[a mean-field microkinetic model on optB88-vdW//rev-vdW-DF2 (worse than guessing on published processes)] thermal ALD of Ni on Ni(111) from Ni(CO)4, then CH3CH2I, then H2, doses: 10 Pa for 2 s then 100 Pa for 10 s then 100 Pa for 10 s, with 5 s purges (remark: this model missed its lab check; the model has no sink for the precursor's carbon, so any that stays limits growth; unlimited, CVD-like growth from an endless supply of gas): net Ni growth per cycle (300 °C) = 160000 atoms/nm², net Ni growth per cycle (400 °C) = 160000 atoms/nm²
[HSE06] O interstitial near the interfaces of a HfO₂/SiO₂/Si(110) gate stack, 0.9 Å into the amorphous SiO2 from interface 3, the second interface of SiO2 with HfO2, bonded to 1 Hf + 1 O + 1 Si at charge 0, bonded to 1 Hf + 1 Si at charge -2 (remark: one site in one model; one charge is only metastable; includes a wider rearrangement of the stack; not converged with the cell's size; this method missed its lab check; includes rebonding): mass-weighted displacement ΔQ between the charge states (0/-2) = 26.1 amu^½ Å
[harmonic transition-state theory on r2SCAN+rVV10//rev-vdW-DF2] the reaction AlH(CH3)2* → AlH(CH3)* + CH3* on Al/Ni-terminated NiAl(110) precovered with 3.0 (EtCp) per nm², 1.64 nm² cell (remark: the same calculation in rev-vdW-DF2 missed its lab check on clean surfaces' barriers; the saddle has no imaginary mode on a rigid slab; any barrier to entering the layer is left out): log10 of the reaction probability per collision from the gas (300 °C, if the layer doesn't block it) = 0.0
[ωB97M-V//ωB97X-D3(BJ)] gas-phase dissociation Pt(CO)2(NMe3)⁺ → Pt(CO)2 + NMe3⁺ (remark: not checked against measurements): dissociation energy at 0 K = 1.32 eV
[r2SCAN] CeO₂ (Fm3̄m, cubic), fluorite structure, uniaxial tension along [100], all other stress components relaxed (remark: run without spin, though a magnetic state lies lower at the highest stress; past the first instability in r2SCAN): volume change (at 52.5% tensile strain) = 45.8 %, volume change (at 55% tensile strain) = 48.5 %, volume change (at 57.5% tensile strain) = 51.3 %
[harmonic transition-state theory on RPBE//rev-vdW-DF2] the reaction cyclo[CH(CH3)CH2CH2CH2CH2]* → cyclo[C(CH3)CH2CH2CH2CH2]* + H* on Ir(100): log10 of the backward rate constant in s⁻¹ (300 °C, per site at unit coverages) = 6.0, log10 of the reaction probability per collision from the gas (300 °C) = -14.0
[r2SCAN+rVV10//rev-vdW-DF2] the reaction CH3CH2OH* → CH3CHOH* + H* on Ru(0001) precovered with 9.8 O per nm², 1.02 nm² cell (remark: the same calculation in rev-vdW-DF2 missed its lab check on clean surfaces' barriers; the barrier may be too high, as the path starts above the reactants' lowest state; any barrier to entering the layer is left out): energy of the transition state relative to the gas-phase reactant = -0.15 eV
[RPBE//rev-vdW-DF2] reaction Ru(Me-amd)2(CO)2* → Ru(CH3NC(CH3)NCH2)(Me-amd)(CO)2* + H* on Al-terminated RuAl(100) precovered with 1.9 CH3CH(CH2)CH3 per nm², 1.61 nm² cell, Me-amd: N,N'-dimethylacetamidinate (remark: it binds differently on the clean surface): energy of the transition state less that on the clean surface, both relative to the gas = 0.04 eV
[r2SCAN] diffusion of the interstitial C along the coincidence interface of Si-terminated CoSi2(111) with bcc Ta(110), domain matching at 5:8 surface unit cells, 24.7° twist, Ta carrying strains of 0.5% and -1.5% (remark: this method missed its lab check; an idealized interface; the defect probably lies lower away from the interface; the defect's lowest form includes an antisite, and might come apart; some host atoms leave their sites in the lowest form): migration barrier in the easiest direction minus the bulk's = -0.26 eV, migration barrier in the easiest direction minus the bulk's, plus the segregation energy = -3.28 eV
[LAK ΔSCF on r2SCAN geometries] amorphous Ga-Zn-O with Ga:Zn = 1:1, O atom (neighbours Ga at 1.88 Å (which has 4 O), Ga at 1.89 Å (4 O), Zn at 1.99 Å (4 O); 2.38 Å from the defect) at an O vacancy holding one H (charge +1; as H on metal; the missing O was bonded to 2 Ga and 2 Zn; nearest metals Ga at 1.8 Å, Ga at 2.1 Å, Zn at 2.4 Å, Zn at 2.4 Å and Zn at 3.5 Å) (remark: not checked against measurements; a learned potential made the glass; without the cell's charged background, about 0.2 eV higher per unit of positive charge): core-level O 1s binding-energy shift (relative to its element's mean in the defect-free film) = 0.28 eV
[HSE06+D3(BJ)//r2SCAN+rVV10] a 4-atom Mg cluster on monolayer h-BN, unreacted with the surface (remark: the same calculation in r2SCAN+rVV10 missed its lab check; a larger cell may hold a lower, longer shape): energy of the heaped or upright form less the flat-lying form = -0.29 eV
[HSE06 (partly with r2SCAN force constants) + T-matrix] c-Si, B interstitial defect (Bᵢ), q = +1 (remark: not checked against measurements; from a small supercell, whose images affect the defect strongly): lowest resonant phonon-scattering frequency (sharp or broad, from the scattering phase shifts) = 6.1 THz
[r2SCAN] amorphous In-Zn-O with In:Zn = 1:5, In atom (bonded to 5 O and 1 H; to 6 O without the defect; 2.38 Å from the defect) at an O vacancy holding two H (charge +2; as one H on metal and a hydroxyl; the missing O was bonded to 2 In and 2 Zn; nearest metals Zn at 1.8 Å, In at 2.4 Å, In at 2.4 Å, Zn at 2.8 Å and Zn at 3.6 Å) (remark: such values missed their lab check, which had only other elements; a learned potential made the glass): quadrupole coupling C_Q of ¹¹⁵In = 231 MHz, field-gradient asymmetry η = 0.73
[HSE06 on r2SCAN geometries] amorphous Ga-Zn-O with Ga:Zn = 1:2, O atom (bonded to 1 Ga and 2 Zn; 2.60 Å from the defect) at an O vacancy holding one H (charge -1; as H on metal; the missing O was bonded to 1 Ga and 3 Zn; nearest metals Zn at 1.8 Å, Zn at 1.9 Å, Ga at 2.3 Å, Zn at 2.4 Å and Zn at 3.3 Å) (remark: such values missed their lab check; a learned potential made the glass; metals trap two of the electrons, and in HSE06 such forms are almost never as stable as charge +1; includes a lasting rearrangement of the glass): quadrupole coupling C_Q of ¹⁷O = 5.08 MHz
[optB88-vdW//rev-vdW-DF2] the reaction Al(C2H5)3* → Al(C2H5)2* + C2H5* on Al-terminated Al3Ta(110) precovered with 5.0 C2H5 per nm², 1.4 nm² cell (remark: the same calculation in rev-vdW-DF2 missed its lab check on clean surfaces' barriers; it may split as it lands; the layer rearranges into a higher form than its reference, and a lower one may exist; no saddle, and the path may rise further): energy of the proposed path's top above the adsorbed reactant = 2.13 eV
[DD-RSH-CAM] InAl7N8 (Cm), interstitial Mn, an ordered alloy (remark: a lower state may be missing; this method missed its lab check on levels): emission width at 300 K (electron capture at charge +3) = 0.67 eV